We ran r2SCAN on Mn3RhAl4 (space group P2/m) and found that its magnetization M is 0.00 μ_B/atom.
When Y2AgAl3 (space group Cm, no. 8) is calculated with r2SCAN, the magnetization M is 0.09 μ_B/atom.